Simulation summary

We ran LAK on Sn5GeC4 (Imm2) (remark: doubtful: it includes the strain energy of another functional's geometry) and found that its ΔEf is 0.8 eV atom⁻¹.